Simulation summary

| compound | space group | experimental value | theory | result |
|---|---|---|---|---|
| tetragonal IrSrSi₃ | I4mm, no. 107 | - | r²SCAN | mass density 6.64 g cm⁻³; energy above the lowest-energy combination of other phases -35 meV atom⁻¹; cohesive energy of the solid 5.23 eV per atom; density of states at the Fermi level 0.34 per eV per atom |
| CdXe2Br2 | P-3m1 | - | r2SCAN+D4 | ΔEf -0.67 eV per atom |
| tetragonal GaMgSc | P4/nmm, no. 129 | - | r²SCAN | largest site-resolved magnetic moment 0.19 μB; volume magnetization μ0M 0.07 T; unsigned degree of spin polarisation at EF 31 %; energy gain of the FM state over the most stable alternative spin configuration 20 meV per magnetic atom |
| Hf4CoP | I422 | - | r²SCAN | ΔEf -0.65 eV per atom |
| WO3 | P31c | WO3 (P21/c): formation enthalpy = -200.84 kcal/mol, or -2.1773 eV/atom (298 K, yellow form) | r2SCAN+D4 | ΔEf -2.29 eV per atom |
| cubic CrBeLa₂O₆ | Fm3̄m, no. 225 | - | r²SCAN | mass density 6.77 g cm⁻³; energy above the lowest-energy combination of other phases 131 meV atom⁻¹; cohesive energy of the solid 6.27 eV per atom |
| La2GeI2 | R-3m | - | r2SCAN+rVV10 | calculated VBM–CBM gap 0.60 eV |
| rhombohedral Gd₂Ba₇O₁₀ | R3̄m, no. 166 | - | r²SCAN | calculated smallest direct gap 2.46 eV |
| EuGe | Cmcm | - | PBE | ΔEf -0.75 eV per atom |
| rhombohedral U₂YS₂ | R3̄m, no. 166 | - | r²SCAN | atomic volume 20.3 Å³ per atom |
| Tl4Ca3Mn2S7 | P3m1 | - | r2SCAN, by a search for non-collinear orders | total magnetization from a noncollinear calculation 0.00 μB per formula unit |
| Ba3Be2Si2O9 | C2 | - | r²SCAN | calculated smallest direct gap 4.03 eV |